Calculated properties

RbAgO (I4/mmm) was studied in TPSS, where its calculated smallest direct gap equals 1.653 eV. AsBGaN (P-6m2, no. 187) was studied in PBE0@PBE, where its calculated smallest direct gap equals 1.625 eV. Sn2Si3 (Cm) (+2% biaxial strain in the (001) plane, other dimensions held) was studied in PBE0@PBE (remark: doubtful: the step to a band edge, which was taken from another method's bands, may not hold here), where its calculated smallest direct gap equals 1.388 eV. Cd4SSe2Te (P3m1, no. 156) (-2% isotropic strain within the (0001) plane) was studied in HSE06 hybrid DFT, where its calculated smallest direct gap equals 0.508 eV.